DFT results

phonons alone in r²SCAN, at 300 K gives IrNa4Ge (I422) a r2SCAN electron mean free path at 300 K of 38.7 nm.

phonons alone in r²SCAN, at 300 K gives Pt2Mg2LiSb2 (P-4m2) a r2SCAN electron mean free path at 300 K of 15.3 nm.

phonons alone in r²SCAN, at 300 K gives CsRuHgAs (P4/nmm) a r2SCAN electron mean free path at 300 K of 6.0 nm.

phonons alone in r²SCAN, at 300 K gives HgPt2Ca2 (Immm) a r2SCAN electron mean free path at 300 K of 12.1 nm.

phonons alone in r²SCAN, at 300 K gives Pt5AgSi (P4/mmm) a r2SCAN electron mean free path at 300 K of 8.0 nm.

phonons alone in r²SCAN, at 300 K predicts that Cu4PdLi (P4/mmm) has a r2SCAN electron mean free path at 300 K of 27.0 nm.

phonons alone in r²SCAN, at 300 K gives Al2IrOs (Fm-3m) a r2SCAN electron mean free path at 300 K of 21.2 nm.

phonons alone in r²SCAN, at 300 K gives Li2CaCu2As2 (R-3m) a r2SCAN electron mean free path at 300 K of 13.7 nm.

phonons alone in r²SCAN, at 300 K gives SnNa (P4/mmm) a r2SCAN electron mean free path at 300 K of 5.8 nm.

phonons alone in r²SCAN, at 300 K gives Sn2Pd2Mg (P-3m1) a r2SCAN electron mean free path at 300 K of 21.9 nm.

phonons alone in r²SCAN, at 300 K gives LaNiAsN (P4/nmm) a r2SCAN electron mean free path at 300 K of 4.8 nm.

phonons alone in r²SCAN, at 300 K predicts that In5PtLa3 (P-62m) has a r2SCAN electron mean free path at 300 K of 7.3 nm.

phonons alone in r²SCAN, at 300 K gives CaPd2Si2 (I4/mmm) a r2SCAN electron mean free path at 300 K of 6.8 nm.

phonons alone in r²SCAN, at 300 K predicts that Al3CuLa (I4mm) has a r2SCAN electron mean free path at 300 K of 15.6 nm.

phonons alone in r²SCAN, at 300 K gives LiCo2Si (Fm-3m) a r2SCAN electron mean free path at 300 K of 25.6 nm.

phonons alone in r²SCAN, at 300 K gives Li2CuSn (F-43m) a r2SCAN electron mean free path at 300 K of 15.7 nm.

phonons alone in r²SCAN, at 300 K gives L12 AlZr3 a r2SCAN electron mean free path at 300 K of 4.3 nm.

phonons alone in r²SCAN, at 300 K gives Zn3CuRhCa (P-6m2) a r2SCAN electron mean free path at 300 K of 10.1 nm.

phonons alone in r²SCAN, at 300 K gives RhBa2H4 (I4/mmm) a r2SCAN electron mean free path at 300 K of 12.8 nm.

phonons alone in r²SCAN, at 300 K gives LiIr2Ge (Fm-3m) a r2SCAN electron mean free path at 300 K of 36.2 nm.

phonons alone in r²SCAN, at 300 K gives AlIrMgLi (F-43m) a r2SCAN electron mean free path at 300 K of 17.1 nm.

phonons alone in r²SCAN, at 300 K predicts that ScS (P6_3/mmc) has a r2SCAN electron mean free path at 300 K of 6.4 nm.

phonons alone in r²SCAN, at 300 K predicts that C15 Pd2Sr has a r2SCAN electron mean free path at 300 K of 22.8 nm.

phonons alone in r²SCAN, at 300 K predicts that RhCaH2 (P4/mmm) has a r2SCAN electron mean free path at 300 K of 39.1 nm.